Computed values

When LiZn4PBi2 (space group P4/mmm, tetragonal) is calculated with PET-OMat-S (machine-learned potential), the lowest Γ-point phonon frequency excluding acoustic modes (imaginary reported as negative) is -78.55 cm^-1.